Calculated properties

Calculations on randomly placed Al vacancies in cubic ZrAl3 (Pm-3m, #221) (8% of Al sites, equivalent to 5.8 per 100 total lattice sites) with PBEsol yield a typical distance from Zr to the nearest Zr of 4.02 Å, a typical distance from Zr to the nearest Al of 2.84 Å and a typical distance from Al to the nearest Al of 2.83 Å.